LaYAg [Cmcm, #63] | r2SCAN | interband ε_2 at 0.5 eV: 68 | interband ε_2 at 0.75 eV: 47 | interband ε_2 at 1 eV: 33 | interband ε_2 at 1.25 eV: 24 | interband ε_2 at 1.5 eV: 21 | interband ε_2 at 2 eV: 16
La6Mg2Ag [C2/m, #12] | r2SCAN | bulk resistivity times mean free path along the axis where the product is largest: 30.9 ×10⁻¹⁶ Ω m²